Calculated properties

GGA-PBEsol run on orthorhombic MnCuCoNi5 (Pmmm) finished: E_form = 0.00 eV/atom
PBE+D3(BJ) run on orthorhombic ordered MoSe1.5Te0.5 (Imm2), +0.75% biaxial strain in the (010) plane finished: volume per atom = 21.1 Å3/atom
GGA-PBE run on tetragonal BaAg2Se2 (I4/mmm), +2% biaxial strain in the (001) plane, other dimensions held finished: E_strain = 5.935 meV atom⁻¹, average in-plane stress (σxx + σyy)/2 (tensile > 0) = 1.937 GPa
r²SCAN+rVV10 run on hexagonal B2NP (P-6m2), at 1.5 GPa finished: lattice constant a = 2.902 Å, lattice constant c = 6.892 Å, density ρ = 2.200 g/cc, mean NN distance = 1.676 Å, distance from nitrogen to the closest atom in its first coordination shell = 1.676 Å, longest N bond length in the first coordination shell = 1.676 Å